{"formula": "Ga2PSb", "sg": "R3m", "xc": "PET-OMAD-S+D3(BJ) (machine-learned potential)", "lowest optical phonon at the zone centre (negative if imaginary) [cm⁻¹]": 34.27}
{"formula": "rhombohedral Sb", "sg": "R-3m", "case": "+3.38% shear strain between [1-100] and [0001]", "xc": "DFT-PBEsol", "lowest optical phonon at the zone centre (negative if imaginary) [cm⁻¹]": 86.51}
{"formula": "Sr2SeH2", "sg": "I4/mmm", "case": "+4.5% shear strain between [110] and [001]", "xc": "PBE0", "calculated smallest direct gap [eV]": 3.974}
{"formula": "GaAl4PSb4", "sg": "R3m", "case": "+3% biaxial strain in the (0001) plane, other dimensions held", "xc": "DFT (r2SCAN)", "energy relative to the unstrained cell [meV/atom]": 21.05, "mean in-plane stress, positive in tension [GPa]": 3.828}
{"formula": "CdSnAsSb", "sg": "R3m", "xc": "BLYP", "elastic constant C33 [GPa]": 54.60, "elastic constant C44 [GPa]": 11.23, "Poisson's ratio (Hill average)": 0.295, "longitudinal speed of sound in a polycrystal [km/s]": 3.269, "transverse speed of sound in a polycrystal [km/s]": 1.762, "elastic Debye temperature [K]": 179.3}
{"formula": "YBiO4", "sg": "P2/c", "xc": "r2SCAN0", "calculated band gap [eV]": 3.17}
{"formula": "CaGaH5", "sg": "F-43m", "xc": "DFT-PBEsol", "formation energy [eV/atom]": -0.16}
{"formula": "KAgZrF6", "sg": "P312", "xc": "DFT-PBEsol", "volume [Å³/atom]": 18.6}